Computed values

Compound & Space group & Case & Theory & Remark & Result \\
\hline
tetragonal Ta$_4$N$_5$ (tantalum nitride) & I4/m & oxygen interstitial migration, at the highest saddle for diffusion in three dimensions, O next to 3 Ta and 4 N, host N displaced off the lattice sites & DFT-r2SCAN & rough, from a coarse k-mesh & V$_{rel}$ 15.9 Å3 \\
zinc-blende boron nitride & - & vacancy–beryllium complex ($\mathrm{V_{N}}$–$\mathrm{Be_{B}}$), in its lowest form at each charge & DFT-r2SCAN & not checked against measurements & relaxation volume in charge state +2 with the Fermi level at the valence band maximum 6.1 Å3; relaxation volume (charge state +2, electron reservoir at the CBM) 7.2 Å3; rate of change of the formation energy with equibiaxial tensile strain in (001), charge +2, Fermi level at the top of the valence band -236 meV/%; strain derivative of the defect formation energy for uniaxial stress along [110] (tensile strain positive), charge state +2, E$_F$ at the VBM, minimum over defect orientations -156 meV/%; maximum strain derivative of the defect formation energy over orientations, uniaxial tension along [110], charge state +2, Fermi level at the VBM -81 meV/% \\
diamond cubic elemental silicon & Fd-3m & sulfur–gallium complex ($\mathrm{S_{Si}}$–$\mathrm{Ga_{Si}}$), in its lowest form at each charge & DD-r2SCAN & - & relaxation volume of the defect with charge 0 1.7 Å3; slope of the defect formation energy versus biaxial strain in the (001) plane (tensile positive) for charge state 0 -13 meV/%; strain sensitivity of the defect formation energy under [110] uniaxial tensile stress, signed minimum over orientations (q = 0) -19 meV/%; maximum ∂E$_{form}$/∂ε over orientations, uniaxial tension along [110] with lateral relaxation, charge state 0 6 meV/% \\
hexagonal lanthanum(III) oxide & - & strontium–silicon complex ($\mathrm{Sr_{La}}$–$\mathrm{Si_{La}}$), in its lowest form at each charge & DD-r2SCAN & not checked against measurements & relaxation volume in charge state -2 with the Fermi level at the valence band maximum 7.1 Å3; relaxation volume (charge state -2, electron reservoir at the CBM) 6.1 Å3; rate of change of the formation energy with equibiaxial tensile strain in (001), charge -2, Fermi level at the top of the valence band -92 meV/%; strain derivative of the defect formation energy for uniaxial stress along [100] (tensile strain positive), charge state -2, E$_F$ at the VBM, minimum over defect orientations -23 meV/%; maximum strain derivative of the defect formation energy over orientations, uniaxial tension along [100], charge state -2, Fermi level at the VBM -11 meV/% \\